Simulation summary

LC-ωPBE gives SrCaSn2TeS3 (Pm) a calculated minimum direct band gap of 5.580 eV.